Calculated properties

At the GW (G0W0@PBE) level, hexagonal CrSi2 (external pressure of 3 GPa) shows a calculated E_g (direct) of 0.670 eV. In the lab, CrSi2 (P6222) at ambient pressure shows a smallest direct gap of 0.67 eV (optical absorption).
According to PBEsol, Ag2CuSn (space group P3m1) (at 5 GPa) (remark: doubtful) has a Fermi-surface average of v_F of 9.375 10⁵ m/s.